First-principles data

crystal, space group, functional, remark, result
Nb4Mo8IrRh3, Cm, PET-MAD-S 1.6 (machine-learned potential), -, isotropic shear modulus μ (Hill approximation) 90.46 GPa; Hill-averaged Young's modulus 237.6 GPa; Γ-point frequency of the computational cell's topmost phonon branch 263.8 cm-1; mixing energy relative to NbMo2Ir and NbMo2Rh in the Ama2 structure -1.464 meV per atom; Voigt-Reuss-Hill Poisson ratio ν_VRH 0.313; longitudinal wave speed c_L in a polycrystal 5.549 km/s
Ca2HfO4, Pbam, DFT (r2SCAN), -, isotropic shear modulus μ (Hill approximation) 76.85 GPa; Hill-averaged Young's modulus 194.5 GPa; Voigt-Reuss-Hill Poisson ratio ν_VRH 0.266; longitudinal wave speed c_L in a polycrystal 6.423 km/s; isotropic aggregate V_S 3.628 km/s; Debye temperature Θ_D from the average sound velocity 509.5 K
Ni6AuAg3In2, P3m1, PET-OMat-S (machine-learned potential), -, isotropic shear modulus μ (Hill approximation) 32.63 GPa; Hill-averaged Young's modulus 88.99 GPa; single-crystal elastic constant C11 147.9 GPa; single-crystal elastic constant C12 81.00 GPa; single-crystal elastic constant C13 85.93 GPa; single-crystal elastic constant C33 185.1 GPa
Pt3Cu2Al2, R3m, EAM (force field), doubtful: it relaxed to a cell whose proportions differ from the given one's by over 8%, isotropic shear modulus μ (Hill approximation) 45.61 GPa; Hill-averaged Young's modulus 124.3 GPa; single-crystal elastic constant C11 251.7 GPa; single-crystal elastic constant C12 136.6 GPa; single-crystal elastic constant C13 106.6 GPa; single-crystal elastic constant C33 183.7 GPa
ordered SnS0.2Te0.8, R-3m, DFT (PBEsol), -, isotropic shear modulus μ (Hill approximation) 29.37 GPa; Hill-averaged Young's modulus 73.50 GPa; single-crystal elastic constant C11 87.03 GPa; single-crystal elastic constant C12 24.50 GPa; single-crystal elastic constant C13 37.81 GPa; single-crystal elastic constant C33 68.98 GPa
Ba2MoWO6, Fm-3m, PET-OMat-S (machine-learned potential), -, isotropic shear modulus μ (Hill approximation) 43.52 GPa; Hill-averaged Young's modulus 118.6 GPa; Γ-point frequency of the computational cell's topmost phonon branch 784.4 cm-1; mixing energy relative to BaMoO3 and BaWO3 in the Pm-3m structure -61.30 meV per atom; Voigt-Reuss-Hill Poisson ratio ν_VRH 0.363; longitudinal wave speed c_L in a polycrystal 5.220 km/s
Mn2Fe5Co, P3m1, MEAM (force field), -, isotropic shear modulus μ (Hill approximation) 46.88 GPa; Hill-averaged Young's modulus 128.8 GPa; single-crystal elastic constant C11 236.9 GPa; single-crystal elastic constant C12 145.6 GPa; single-crystal elastic constant C13 122.7 GPa; single-crystal elastic constant C33 271.9 GPa
ordered Rb0.25K0.75Cl2, P1, PET-MAD-S 1.6 (machine-learned potential), -, isotropic shear modulus μ (Hill approximation) 5.83 GPa; Hill-averaged Young's modulus 15.23 GPa; Γ-point frequency of the computational cell's topmost phonon branch 396.2 cm-1; mixing energy relative to KCl2 and RbCl2 in the C2/m structure 3.100 meV per atom; Voigt-Reuss-Hill Poisson ratio ν_VRH 0.307; longitudinal wave speed c_L in a polycrystal 3.204 km/s
Rh4Co, C2/m, SevenNet-l3i5 (machine-learned potential), -, isotropic shear modulus μ (Hill approximation) 99.46 GPa; Hill-averaged Young's modulus 263.0 GPa; Voigt-Reuss-Hill Poisson ratio ν_VRH 0.322; longitudinal wave speed c_L in a polycrystal 5.736 km/s; isotropic aggregate V_S 2.940 km/s; Debye temperature Θ_D from the average sound velocity 410.9 K
FrSnTe3, P-1, PET-MAD-S 1.6 (machine-learned potential), -, isotropic shear modulus μ (Hill approximation) 5.48 GPa; Hill-averaged Young's modulus 14.28 GPa; Voigt-Reuss-Hill Poisson ratio ν_VRH 0.303; longitudinal wave speed c_L in a polycrystal 1.908 km/s; isotropic aggregate V_S 1.014 km/s; Debye temperature Θ_D from the average sound velocity 94.73 K
NaIBr2, P6_3/mmc, PET-OMat-S (machine-learned potential), -, isotropic shear modulus μ (Hill approximation) 3.04 GPa; Hill-averaged Young's modulus 8.37 GPa; single-crystal elastic constant C11 11.88 GPa; single-crystal elastic constant C12 6.43 GPa; single-crystal elastic constant C13 10.37 GPa; single-crystal elastic constant C33 45.84 GPa
VGeO4, I4_1md, PET-OMat-S (machine-learned potential), -, isotropic shear modulus μ (Hill approximation) 118.4 GPa; Hill-averaged Young's modulus 301.0 GPa; Γ-point frequency of the computational cell's topmost phonon branch 755.2 cm-1; Voigt-Reuss-Hill Poisson ratio ν_VRH 0.271; longitudinal wave speed c_L in a polycrystal 8.528 km/s; isotropic aggregate V_S 4.778 km/s